DFT results

Q: What does B3LYP-D4/C-PCM give for the intermediate in the aqueous cleavage of the Si-Si bond of Si(SiH3)3-SiH3 (a cluster model of silicon) by acid hydrolysis with H3O⁺ (3 further explicit waters, etchant at 1 mol/L, dissociative path; at this point: with the bond broken and nothing in its place)?
A: The Si-Si distance (bond to the leaving group) is 2.975 Å.

Task: estimate the r²SCAN result for Ge substituting for Ta (Ge_Ta) in NTa (P-62m) (energetically preferred site among the inequivalent ones).
Answer: Bader charge of Ge 0.58 e, magnetic moment of Ge 0 μB, relaxation volume 0.7 Å³ and shortest Ge-N distance 2.14 Å

Q: What does r²SCAN+rVV10 give for a free-standing (-111) film of 6 cation layers cut from monoclinic (P21/c) ZrO2 (bare, doped with 1 Hf for Zr per 44 Å² cell, dopants in the outermost cation layer) (remark: not checked against measurements)?
A: The mean effective coordination number of Hf is 6.0, the mean bond length of Hf is 2.100 Å, the mean Bader charge of Hf is 2.62 e and the mean change in the bond vectors far from the dopants is 0.00 Å.

Q: What does optB88-vdW//rev-vdW-DF2 give for HF* → F* + H* on Al-terminated Al3Ti(110) with 15.0 F/nm² preadsorbed (supercell area of 1.4 nm²) (remark: the same calculation in rev-vdW-DF2 missed its lab check on clean surfaces' barriers; the surface itself rearranges; the layer rearranges into a higher form than its reference, and a lower one may exist; an adsorbed state may be short-lived; the layer has a lower arrangement that the search missed; the barrier may be too high, as the path starts above the reactants' lowest state; counts from the reactant's rearranged layer; the top may be too high, as its layer is in a higher form than the reactant's; may include a further rebuilding of the surface; a lower path, on which other bonds change too, may exist; the saddle is mainly another motion than the bond's breaking)?
A: The reverse activation barrier from the separately adsorbed products is 3.30 eV.

Task: estimate the rev-vdW-DF2 result for AlH(CH3) adsorbed on Al-terminated γ-TiAl(110) precovered with 3.7 CH3CH(CH3)O per nm² (supercell area of 1.37 nm²) (remark: this method missed its lab check on clean surfaces; the layer rearranges into a higher form than its reference, and a lower one may exist; the search may have missed a lower arrangement of the layer).
Answer: formation energy (against Al(s) and CH4(g)) -0.78 eV and change in adsorption energy from the clean surface (positive if weaker) -0.48 eV

Q: What does HSE06 give for the Mg-C pair (Mg_Si–C_Si) in 4H-CSi (4H polytype, charge -1, spin 1/2, on the quasi-cubic site of Si and the quasi-cubic site of Si, about C1 symmetry, nucleus: C with 4 C at 1.57 to 1.67 Å, part of the defect, 1.57 Å from the atom with the most spin)?
A: The isotropic ¹³C hyperfine coupling a is -21.4 MHz, the axial ¹³C hyperfine coupling b (A∥ = a + 2b) is 1.31 MHz, the net spin on the atom (in its Voronoi cell) is -0.004 electrons, the net s spin on the atom (in its PAW sphere) is -0.003 electrons and the net p spin on the atom (in its PAW sphere) is -0.009 electrons.

Task: estimate the r²SCAN+rVV10 result for a single Ta adatom at an A step (with a square microfacet) of Al(111) (remark: the adatom is metastable, as it's lower once it enters or rearranges the surface).
Answer: distance to the nearest Al atom (at the step's foot) 2.57 Å and magnitude of its Hirshfeld spin moment (at the step's foot) 0.00 μB

Q: What does r²SCAN with a full core hole give for a hydroxyl's O at interstitial H (charge +1) in amorphous mixed oxide of indium, gallium and zinc in the atomic proportions 3:2:1 (remark: such values missed their lab check; a learned potential made the glass; some sites include a lasting rearrangement of the glass)?
A: The scatter (1σ) of the shift of the centroid of the O K-edge absorption (over 32 sites) is 0.25 eV, the shift of the centroid of the O K-edge absorption (relative to the same atom without the defect, mean over the 3 sites where it's bonded to 1 Ga and 1 Zn) is 0.77 eV, the shift of the centroid of the O K-edge absorption (relative to the same atom without the defect, mean over the 4 sites where it's bonded to 2 In) is 0.94 eV, the shift of the centroid of the O K-edge absorption (relative to the same atom without the defect, mean over the 8 sites where it's bonded to 2 In and 1 Ga) is 0.94 eV, the shift of the centroid of the O K-edge absorption (relative to the same atom without the defect, mean over the 4 sites where it's bonded to 2 In and 1 Zn) is 0.81 eV and the shift of the centroid of the O K-edge absorption (relative to the same atom without the defect, mean over the 5 sites where it's bonded to 1 In and 1 Ga) is 1.09 eV.

Task: estimate the HSE06 result for a N antisite on the B site (N_B) in hexagonal BN (at the measured lattice, charge -1, spin 1/2, about Cs symmetry, nucleus: N with 2 N at 1.42 Å, part of the defect and with the most spin) (remark: a lower, rearranged state exists).
Answer: principal ¹⁴N hyperfine value (smallest in size) 15.0 MHz, principal ¹⁴N hyperfine value (middle in size) 16.3 MHz, principal ¹⁴N hyperfine value (largest in size) 129 MHz and core-polarization part of the isotropic ¹⁴N hyperfine coupling -37.6 MHz

Task: estimate the r²SCAN result for an N vacancy with added 2 F near the interface of Si3N4 on the polar faces of Al0.25Ga0.75N (1.4 Å into the Al0.25Ga0.75N from interface 1, the metal face, (0001), of Al0.25Ga0.75N against Si3N4) (remark: one site in one model; the same calculation in HSE06 missed its lab check).
Answer: transition level above valence band of Al0.25Ga0.75N (+1/-1) 2.52 eV

Q: What does r²SCAN+rVV10 give for a surface N atom (bonded to 5 Ti, and to Al of the adsorbate; level with the adsorbate-free surface's top heavy atom) beside the adsorbed product of the step AlCl3 → AlCl2* + Cl* on bare TiN(100) (coverage 0.86 per nm²) (remark: the product may have lower forms)?
A: The shortest bond length N-Ti is 2.13 Å, the longest bond length N-Ti is 2.26 Å and the bond length N-Al (to the adsorbate) is 2.00 Å.

Q: What does PBEsol give for Pd_2/(2×1)-O/W(110) (θ_O = 0.5 ML, O at 3-fold hollow sites) (lowest-energy structure found, unreacted with the surface) (remark: the same calculation in r2SCAN+rVV10 missed its lab check)?
A: The binding energy per atom against isolated adatoms (positive if bound) is 0.08 eV, the energy to detach one atom as an isolated adatom is 0.16 eV, the energy per atom relative to the bulk metal is 0.16 eV and the binding energy per atom against free atoms (positive if bound) is 4.28 eV.